DFT results

With r²SCAN, we obtain for Tb3Cu4Sn4 [Immm, orthorhombic] a Bader partial charge averaged over Tb sites of 1.51 e, a Bader partial charge averaged over Cu sites of -0.36 e and a Bader partial charge averaged over Sn sites of -0.78 e. Calculations on BaRuSi [P4/nmm, tetragonal] with r²SCAN yield a Bader partial charge averaged over Ba sites of 1.09 e, a Bader partial charge averaged over Ru sites of -1.01 e and a Bader partial charge averaged over Si sites of -0.08 e. With r2SCAN+rVV10, we obtain for Ba2AgTe [Cmcm, orthorhombic] a Bader partial charge averaged over Ba sites of 1.27 e, a Bader partial charge averaged over Ag sites of -1.09 e and a Bader partial charge averaged over Te sites of -1.44 e. Calculations on Cs3OCl [Pnma, orthorhombic] with r2SCAN+rVV10 yield a Bader partial charge averaged over Cs sites of 0.77 e, a Bader partial charge averaged over O sites of -1.44 e and a Bader partial charge averaged over Cl sites of -0.86 e. With r²SCAN, we obtain for Nb4Mo2C3As3 [C2/c, monoclinic] a Bader partial charge averaged over Nb sites of 1.52 e, a Bader partial charge averaged over Mo sites of 1.04 e, a Bader partial charge averaged over C sites of -1.73 e and a Bader partial charge averaged over As sites of -0.99 e. With r²SCAN, we obtain for apatite-type Sr5(AsO4)3Cl a Bader partial charge averaged over Sr sites of 1.67 e, a Bader partial charge averaged over As sites of 2.79 e, a Bader partial charge averaged over O sites of -1.32 e and a Bader partial charge averaged over Cl sites of -0.84 e. With r²SCAN, we obtain for LaTc2Al2B [P4/mmm, tetragonal] a Bader partial charge averaged over La sites of 1.50 e, a Bader partial charge averaged over Tc sites of -1.23 e, a Bader partial charge averaged over Al sites of 0.85 e and a Bader partial charge averaged over B sites of -0.72 e. Calculations on MgNi2O3 [P-3m1] with r2SCAN+U yield a Bader partial charge averaged over Mg sites of 1.75 e, a Bader partial charge averaged over Ni sites of 1.29 e and a Bader partial charge averaged over O sites of -1.44 e. Calculations on SrCu3Sn2 [C2/m, monoclinic] with r²SCAN yield a Bader partial charge averaged over Sr sites of 1.38 e, a Bader partial charge averaged over Cu sites of -0.24 e and a Bader partial charge averaged over Sn sites of -0.33 e. Calculations on Sr2CaPd4Bi3 [P-4m2, tetragonal] with r2SCAN+rVV10 yield a Bader partial charge averaged over Sr sites of 1.41 e, a Bader partial charge averaged over Ca sites of 1.32 e, a Bader partial charge averaged over Pd sites of -0.81 e and a Bader partial charge averaged over Bi sites of -0.29 e. With r2SCAN+rVV10, we obtain for Cs2LiEuBr6 [Fm-3m, cubic] a Bader partial charge averaged over Cs sites of 0.86 e, a Bader partial charge averaged over Li sites of 0.91 e, a Bader partial charge averaged over Eu sites of 1.85 e and a Bader partial charge averaged over Br sites of -0.75 e. With r²SCAN, we obtain for Sr2Ca3Ga4 [P2_1/c, monoclinic] a Bader partial charge averaged over Sr sites of 1.31 e, a Bader partial charge averaged over Ca sites of 1.31 e and a Bader partial charge averaged over Ga sites of -1.64 e. Calculations on Y3Zn9Ge2 [Immm, orthorhombic] with r²SCAN yield a Bader partial charge averaged over Y sites of 1.63 e, a Bader partial charge averaged over Zn sites of -0.37 e and a Bader partial charge averaged over Ge sites of -0.80 e. Calculations on Rb5SrNbAs4 [Cc, monoclinic] with r2SCAN+rVV10 yield a Bader partial charge averaged over Rb sites of 0.72 e, a Bader partial charge averaged over Sr sites of 1.44 e, a Bader partial charge averaged over Nb sites of 1.32 e and a Bader partial charge averaged over As sites of -1.59 e. With r²SCAN, we obtain for La2Ir4AuAs3 [P-4m2, tetragonal] a Bader partial charge averaged over La sites of 1.65 e, a Bader partial charge averaged over Ir sites of -0.68 e, a Bader partial charge averaged over Au sites of -0.40 e and a Bader partial charge averaged over As sites of -0.07 e. Calculations on Cs5Bi2At [I4/mcm, tetragonal] with r2SCAN+rVV10 yield a Bader partial charge averaged over Cs sites of 0.68 e, a Bader partial charge averaged over Bi sites of -1.28 e and a Bader partial charge averaged over At sites of -0.82 e. Calculations on K3MnCl7 [P4/mbm] with r2SCAN+U+rVV10 yield a Bader partial charge averaged over K sites of 0.88 e, a Bader partial charge averaged over Mn sites of 1.66 e and a Bader partial charge averaged over Cl sites of -0.62 e. With r2SCAN+U, we obtain for KCoB4O6F3 [P2_1/c, monoclinic] a Bader partial charge averaged over K sites of 0.92 e, a Bader partial charge averaged over Co sites of 1.48 e, a Bader partial charge averaged over B sites of 2.45 e, a Bader partial charge averaged over O sites of -1.60 e and a Bader partial charge averaged over F sites of -0.87 e. With r²SCAN, we obtain for NaAlGe2O6 [C2/c] a Bader partial charge averaged over Na sites of 0.89 e, a Bader partial charge averaged over Al sites of 2.57 e, a Bader partial charge averaged over Ge sites of 2.54 e and a Bader partial charge averaged over O sites of -1.42 e. Calculations on CaYCu2Ge2 [P-3m1, trigonal] with r²SCAN yield a Bader partial charge averaged over Ca sites of 1.42 e, a Bader partial charge averaged over Y sites of 1.76 e, a Bader partial charge averaged over Cu sites of -0.47 e and a Bader partial charge averaged over Ge sites of -1.12 e. Calculations on C14H12O4S8 [P-1, triclinic] with r2SCAN+rVV10 yield a Bader partial charge averaged over C sites of 0.15 e, a Bader partial charge averaged over H sites of 0.06 e, a Bader partial charge averaged over O sites of -1.11 e and a Bader partial charge averaged over S sites of 0.20 e. Calculations on Mg2ZrRh3 [P-3m1, trigonal] with r²SCAN yield a Bader partial charge averaged over Mg sites of 1.58 e, a Bader partial charge averaged over Zr sites of 1.65 e and a Bader partial charge averaged over Rh sites of -1.60 e. Calculations on Au4SnSb2 [C2/c, monoclinic] with r²SCAN yield a Bader partial charge averaged over Au sites of -0.40 e, a Bader partial charge averaged over Sn sites of 0.79 e and a Bader partial charge averaged over Sb sites of 0.40 e. Calculations on KTlSc2S4 [P-6m2, hexagonal] with r²SCAN yield a Bader partial charge averaged over K sites of 0.80 e, a Bader partial charge averaged over Tl sites of 0.62 e, a Bader partial charge averaged over Sc sites of 1.89 e and a Bader partial charge averaged over S sites of -1.30 e.